First-principles data

Compound & Symmetry & Case & Theory & DOS within ~0.2 eV of E$_F$ [states/eV per atom] \\
\hline
Al$_3$Cu$_2$Pd & P4/mmm, tetragonal & -1.6% biaxial strain in the (001) plane & HSE12 & 0.144 \\